Simulation summary

AlGaInP3 (space group Imm2), +1% biaxial strain in the (001) plane
functional: MACE-MPA-0 (machine-learned potential)
volume per atom: 22.8 Å³ per atom